DFT results

Zr2NiP in No. 11 | DFT (r2SCAN) | average volume per atom 17 Å³/atom
GdPdZn2 in No. 63 | DFT (r2SCAN) | average volume per atom 18 Å³/atom
MgHf2 in No. 194 | DFT (r2SCAN) | average volume per atom 23 Å³/atom
CdAsP in No. 33 | hybrid DFT (HSE06) | average volume per atom 25 Å³/atom